Simulation summary

When randomly placed Rh atoms on Ru sites in RuAl (Pm-3m) (25.0 per 100 lattice sites, or 50% of the Ru sites) is calculated with DFT (PBEsol), the root mean square deviation (RMSD) of atomic positions from the lattice sites is 0.03 Å and the ε<sub>max</sub>, largest principal strain against the volume-matched perfect crystal, in any cell, ±2 pp is 0.2 %. When randomly placed Al vacancies in CoAl (Pm-3m) (6.1 per 100 lattice sites, or 12% of the Al sites, begun with parallel moments) is calculated with DFT (PBEsol) (remark: not fully relaxed), the root mean square deviation (RMSD) of atomic positions from the lattice sites is 0.08 Å and the ε<sub>max</sub>, largest principal strain against the volume-matched perfect crystal, in any cell, ±2 pp is 0.2 %. We ran DFT (PBEsol) on randomly distributed substitutional Cl on Al sites in scandium trialuminide (Al<sub>3</sub>Sc) (Pm-3m, No. 221) (2.9 per 100 lattice sites, or 4% of the Al sites) and found that its root mean square deviation (RMSD) of atomic positions from the lattice sites is 0.10 Å and its ε<sub>max</sub>, largest principal strain against the volume-matched perfect crystal, in any cell, ±2 pp is 0.4 %. We ran DFT (PBEsol) on randomly placed Si atoms on Co sites in Co2Si (Pnma) (6.2 per 100 lattice sites, or 9% of the Co sites, begun with parallel moments) and found that its root mean square deviation (RMSD) of atomic positions from the lattice sites is 0.16 Å and its ε<sub>max</sub>, largest principal strain against the volume-matched perfect crystal, in any cell, ±2 pp is 1.7 %. We ran DFT (PBEsol) on randomly distributed substitutional Zr on Al sites in nickel monoaluminide (NiAl) (Pm-3m, No. 221) (11.8 per 100 lattice sites, or 24% of the Al sites) and found that its root mean square deviation (RMSD) of atomic positions from the lattice sites is 0.21 Å and its ε<sub>max</sub>, largest principal strain against the volume-matched perfect crystal, in any cell, ±2 pp is 1.7 %. When randomly placed Zn atoms on Ta sites in Ta (Im-3m) (12.0 per 100 lattice sites) is calculated with DFT (PBEsol), the root mean square deviation (RMSD) of atomic positions from the lattice sites is 0.07 Å and the ε<sub>max</sub>, largest principal strain against the volume-matched perfect crystal, in any cell, ±2 pp is 0.8 %. We ran DFT (PBEsol) on randomly distributed substitutional Mo on Ru sites in ruthenium (Ru) (P6<sub>3</sub>/mmc, No. 194) (12.0 per 100 lattice sites) and found that its root mean square deviation (RMSD) of atomic positions from the lattice sites is 0.03 Å and its ε<sub>max</sub>, largest principal strain against the volume-matched perfect crystal, in any cell, ±2 pp is 0.2 %. We ran DFT (PBEsol) on randomly distributed substitutional Si on Al sites in IrAl (Pm-3m, No. 221) (11.8 per 100 lattice sites, or 24% of the Al sites) (remark: a cell changed shape, which a film might not allow) and found that its root mean square deviation (RMSD) of atomic positions from the lattice sites is 0.09 Å and its ε<sub>max</sub>, largest principal strain against the volume-matched perfect crystal, in any cell, ±2 pp is 8.2 %. We ran DFT (PBEsol) on randomly distributed substitutional Zn on Si sites in nickel monosilicide (NiSi) (Pnma, No. 62) (3.1 per 100 lattice sites, or 6% of the Si sites) and found that its root mean square deviation (RMSD) of atomic positions from the lattice sites is 0.06 Å and its ε<sub>max</sub>, largest principal strain against the volume-matched perfect crystal, in any cell, ±2 pp is 2.1 %. We ran DFT (PBEsol) on randomly distributed substitutional Co on Si sites in cobalt disilicide (CoSi<sub>2</sub>) (Fm-3m, No. 225) (5.8 per 100 lattice sites, or 9% of the Si sites, begun with parallel moments) and found that its root mean square deviation (RMSD) of atomic positions from the lattice sites is 0.02 Å and its ε<sub>max</sub>, largest principal strain against the volume-matched perfect crystal, in any cell, ±2 pp is 0.3 %. We ran DFT (PBEsol) on anti-site disordering in Sc<sub>2</sub>Al (P6<sub>3</sub>/mmc, No. 194) (long-range order parameter 0.01, where 1 is ordered and 0 random) (remark: the lattice partly rebuilt itself on relaxing; a cell changed shape, which a film might not allow) and found that its root mean square deviation (RMSD) of atomic positions from the lattice sites is 0.79 Å and its ε<sub>max</sub>, largest principal strain against the volume-matched perfect crystal, in any cell, ±2 pp is 3.3 %. When randomly located oxygen interstitial defects (O_i) in vanadium disilicide (VSi<sub>2</sub>) (P6<sub>2</sub>22, No. 180) (5.8 per 100 lattice sites, begun with parallel moments) is calculated with DFT (PBEsol) (remark: the interstitials may not be on their most stable site; not fully relaxed), the root mean square deviation (RMSD) of atomic positions from the lattice sites is 0.14 Å, the ε<sub>max</sub>, largest principal strain against the volume-matched perfect crystal, in any cell, ±2 pp is 0.4 %, the average number of Si neighbors per interstitial atom is 1.9 and the average number of V neighbors per interstitial atom is 2.